DFT results

rhombohedral CuAlSn<sub>2</sub>O<sub>6</sub> [R3] / PBE / volume per atom: 11.3 Å^3/atom
trigonal PtCo<sub>2</sub>Ni [P3m1], -0.8% [1-100] uniaxial strain / MACE-MPA-0 (machine-learned potential) / volume per atom: 12.5 Å^3/atom
monoclinic MgZnW<sub>2</sub>O<sub>8</sub> [P2] / PBE (remark: without LO-TO splitting) / highest Γ-point phonon frequency: 872 cm⁻¹
RbOs2O6 [Fd-3m], +3% biaxial strain in the (001) plane / LDA / electronic density of states near the Fermi level (within about 0.4 eV): 0.627 states/eV per atom